Calculations on aluminum incorporated on the tantalum sublattice (Al_{Ta}) in γ′-Co3Ta (substitution level 1/8) with HISS yield an electronic density of states near the Fermi level (within about 0.4 eV) of 0.231 states/eV per atom.

Calculations on a neutral Ga-on-As antisite (site 1 of 2) in Ga4As3Sb [I-42m] (40-atom cell, from the pure elements) with vdW-DF3-opt2 (remark: doubtful: it includes the strain energy of another functional's geometry) yield a formation energy of 1.63 eV.

Calculations on Cd3S2Se [Cc] with Stillinger-Weber (force field) yield an atomic volume of 25.8 Å^3/atom.

With PBEsol, we obtain for a (0 1 0)-oriented surface of AlGaInP3 [Cc] (slab thickness = 17.8 Å) an ionization potential (IP) of 5.34 eV.